[DFT (r2SCAN)] orthorhombic Ag2HgSnSe4 (space group Pmn2_1, orthorhombic), Si_Sn, substitution level 1/4: energy of substitution = -0.17 eV
[vdW-DF2] monoclinic HfSn3S2Se6 (space group P2/m, monoclinic), Te_S, substitution level 1/4 (remark: doubtful: it includes the strain energy of another functional's geometry): energy of substitution = 0.74 eV
[DFT (PBEsol)] tetragonal ordered Cs0.5Li0.5Cl (space group P4/nmm, tetragonal), Te_Cl (6-fold site), substitution level 1/16: energy of substitution = 3.88 eV
[hybrid DFT (HSE06)] SrAu2Ge2 (space group Cmme), As substituting for Ge (4-fold site), 1 in 12 (remark: doubtful): energy of substitution = -0.11 eV